DFT results

Formula	Case	Theory	Remark	min. d(Ga–O), adsorbate Ga to surface O [Å]	Maximum adsorption-induced Ga–C bond length change [Å]
GaMe3 adsorbed on Si(111), with one OH on each top Si atom	coverage 0.87 per nm², intact	r2SCAN+rVV10	an idealized termination	2.20	0.015